First-principles data

Q: What does r²SCAN+U give for sodium hexafluoromanganate(III) (Na3MnF6) (P21/c)?
A: The shear modulus is 23 GPa and the Young's modulus is 61 GPa.

Q: What does r²SCANh give for PbTi3O7 (P21/m)?
A: The net moment is 0.0 μB/atom.

Task: estimate the DD-r²SCANH with spin-orbit coupling result for LiCdInP2 (P-4m2).
Answer: calculated band gap 1.2 eV

Task: estimate the Boltzmann equation in PET-MAD, on a structure that the potential relaxed and DFT didn't result for LiTiRhSi (F-43m) (temperature: 300).
Answer: mean lattice thermal conductivity at 300 K by the Boltzmann equation in a learned potential 11.06 W/(m K), lattice thermal conductivity in its best direction at 300 K by the Boltzmann equation in a learned potential 11.06 W/(m K), lattice thermal conductivity in its worst direction at 300 K by the Boltzmann equation in a learned potential 11.06 W/(m K), ratio of the best direction's lattice thermal conductivity to the worst's at 300 K by the Boltzmann equation in a learned potential 1.00, mean lattice thermal conductivity with one isotope of each element at 300 K by the Boltzmann equation in a learned potential 11.17 W/(m K) and mean width of the phonons, as a share of their frequency, at 300 K by the Boltzmann equation in a learned potential 1.00 %

Q: What does r2SCAN meta-GGA give for tin sesquisulfide (Sn2S3) (R-3m)?
A: The least plasma energy over polarisations is 2.16 eV, the ratio of the second-greatest to the greatest of the three principal plasma energies is 1, the share of sunlight that a flat surface absorbs is 61 %, the plasmonic quality −ε1/ε2 at 1550 nm is 0.19, the reflectance at 1550 nm is 59 % and the contrast of the reflectance between polarisations at 1550 nm is 26 points.

Task: estimate the r2SCAN meta-GGA result for SrMgSnO4 (Pmc21).
Answer: calculated band gap 3.4 eV

Task: estimate the DFT (PBEsol) result for V2CP MAX phase.
Answer: volume 11 Å³/atom

Q: What does r2SCAN meta-GGA give for HfB2O5 (Pmn21)?
A: The energy of formation is -2.9 eV/atom.

Task: estimate the r2SCAN meta-GGA result for m-lanthanum vanadate.
Answer: lattice thermal conductivity in its best direction at 300 K by the Boltzmann equation in r2SCAN 2.66 W/(m K)

Q: What does r2SCAN meta-GGA give for the Li3YAs2 (0001) surface (P-3m1)?
A: The surface energy is 0.6 J/m2.

Q: What does r2SCAN meta-GGA give for the Rh2PdSi (011) surface (Pnma)?
A: The surface energy is 1.9 J/m2.

Task: estimate the r²SCAN with the coupling to phonons result for Mg7B10O2 (R-3m) (spin-orbit: if heavy).
Answer: Sommerfeld coefficient γ in r2SCAN, with any correction for spin-orbit coupling 10.50 mJ/(mol K²)

Q: What does phonons at Γ and the response to a field (r²SCAN) give for Na2GaAlSn4 (P21) (temperature: 900, bands: hse06, carriers: electrons, doping: 19)?
A: The static permittivity, as AMSET was given it is 24.1 and the polar phonon's effective energy is 13 meV.

Q: What does r2SCAN meta-GGA give for PdPb (Pnma)?
A: The shear modulus is 21 GPa and the Young's modulus is 59 GPa.

Task: estimate the r2SCAN meta-GGA result for Gd3RuO7 (Cmc21).
Answer: density 7.84 g/cm³, energy above competing phases -9 meV/atom and cohesive energy 6.44 eV/atom

Q: What does r²SCAN+rVV10 give for Tl3NbSe4 (I-43m)?
A: The bulk modulus is 26 GPa.